FeCoB$_2$ (iron cobalt boride) [I$\bar{4}$m2]; PET-OMat-S (machine-learned potential); shear modulus (Hill average) 146.7 GPa; Young's modulus (Hill average) 372.2 GPa; elastic constant C11 391.9 GPa; elastic constant C12 202.3 GPa; elastic constant C13 182.1 GPa; elastic constant C33 505.1 GPa
ordered In$_{0.5}$Ga$_{0.25}$Al$_{0.25}$Sb [Pmm2]; LDA; shear modulus (Hill average) 27.09 GPa; Young's modulus (Hill average) 69.08 GPa; Poisson's ratio (Hill average) 0.275; Vickers hardness (empirical estimate) 4.090 GPa; longitudinal speed of sound in a polycrystal 3.990 km/s
Ba$_2$InVO$_6$ (barium indium vanadium oxide) [P4/mmm]; PET-OMAD-S (machine-learned potential); shear modulus (Hill average) 78.24 GPa; Young's modulus (Hill average) 197.7 GPa; elastic constant C11 253.8 GPa; elastic constant C12 99.23 GPa; elastic constant C13 81.04 GPa; elastic constant C33 225.9 GPa
Si$_7$C [P$\bar{4}$3m]; PET-MAD-S 1.6 (machine-learned potential); shear modulus (Hill average) 66.85 GPa; Young's modulus (Hill average) 165.8 GPa; elastic constant C11 171.2 GPa; elastic constant C12 73.55 GPa; elastic constant C44 82.49 GPa; Poisson's ratio (Hill average) 0.240
RuCoB2 [I-4m2]; PET-OMat-S (machine-learned potential); shear modulus (Hill average) 84.02 GPa; Young's modulus (Hill average) 228.2 GPa; elastic constant C11 363.9 GPa; elastic constant C12 218.8 GPa; elastic constant C13 234.6 GPa; elastic constant C33 312.2 GPa
La$_2$CdS$_4$ (lanthanum cadmium sulfide) [Fd$\bar{3}$m]; MACE-MPA-0 (machine-learned potential); shear modulus (Hill average) 15.88 GPa; Young's modulus (Hill average) 43.27 GPa; elastic constant C11 68.82 GPa; elastic constant C12 44.09 GPa; elastic constant C44 18.78 GPa; Poisson's ratio (Hill average) 0.362
cubic perovskite YAlO$_3$; SevenNet-0+D3(BJ) (machine-learned potential); shear modulus (Hill average) 115.0 GPa; Young's modulus (Hill average) 290.6 GPa; elastic constant C11 369.1 GPa; elastic constant C12 121.9 GPa; elastic constant C44 109.7 GPa
Li3Ag3Sn2 [Pmm2]; SevenNet-0 (machine-learned potential); shear modulus (Hill average) 12.15 GPa; Young's modulus (Hill average) 33.59 GPa
ordered Mg$_{0.5}$Zn$_{0.5}$HfO$_3$ [R3], lattice parameters set to MgZnGe$_2$O$_6$ values; PBEsol; shear modulus (Hill average) 68.07 GPa; Young's modulus (Hill average) 189.8 GPa; elastic constant C11 418.9 GPa; elastic constant C12 317.5 GPa; elastic constant C13 228.1 GPa
L12 Pt$_3$Mn [Pm$\bar{3}$m]; PET-OMat-S (machine-learned potential); shear modulus (Hill average) 74.17 GPa; Young's modulus (Hill average) 196.8 GPa; elastic constant C11 254.7 GPa; elastic constant C12 156.4 GPa; elastic constant C44 97.70 GPa; Poisson's ratio (Hill average) 0.327
Zn3Mg3N4 [P2/m]; PET-OMat-S (machine-learned potential); shear modulus (Hill average) 42.05 GPa; Young's modulus (Hill average) 110.9 GPa; Poisson's ratio (Hill average) 0.318; longitudinal speed of sound in a polycrystal 6.030 km/s; transverse speed of sound in a polycrystal 3.112 km/s; elastic Debye temperature 447.8 K
intermetallic Pd$_4$Au$_3$Ag$_2$Sn$_3$ [P$\bar{3}$m1]; PET-OMat-S (machine-learned potential); shear modulus (Hill average) 11.80 GPa; Young's modulus (Hill average) 34.13 GPa; elastic constant C11 147.6 GPa; elastic constant C12 91.80 GPa; elastic constant C13 84.08 GPa; elastic constant C33 141.3 GPa